{"formula": "tetragonal Mg2LaPt2(100) surface", "sg": "#139", "case": "6.1-Å-thick slab", "xc": "DFT (PBEsol)", "surface energy [J m-2]": 1.18}
{"formula": "orthorhombic BaAg2HfSe4(001) surface", "sg": "#23", "case": "12.8-Å-thick slab", "xc": "DFT (r2SCAN)", "surface energy [J m-2]": 0.25}
{"formula": "tetragonal HfZrCN(100) surface", "sg": "#119", "case": "9.2-Å-thick slab", "xc": "r2SCAN+SOC", "remark": "doubtful: it includes the strain energy of another functional's geometry", "surface energy [J m-2]": 1.61}
{"formula": "tetragonal Pt8Pd(110) surface", "sg": "#139", "case": "5.9-Å-thick slab", "xc": "BEEF-vdW", "remark": "doubtful: it includes the strain energy of another functional's geometry", "surface energy [J m-2]": 1.81}
{"formula": "monoclinic AgSbTe2(010) surface", "sg": "#12", "case": "8.6-Å-thick slab", "xc": "hybrid DFT (HSE06)", "remark": "doubtful: it includes the strain energy of another functional's geometry", "surface energy [J m-2]": 0.21}
{"formula": "BaSr2CrF8", "sg": "P-1", "case": "(110) surface, 3.5 Å film", "xc": "r2SCAN+rVV10", "surface energy [J m-2]": 0.46}
{"formula": "TaNiGa", "sg": "P-6m2", "case": "(11-20) surface, 6.2 Å film", "xc": "DFT (r2SCAN)", "surface energy [J m-2]": 2.33}
{"formula": "trigonal Co2BiO6(11-20) surface", "sg": "#162", "case": "4.9-Å-thick slab", "xc": "DFT (r2SCAN)", "surface energy [J m-2]": 1.21}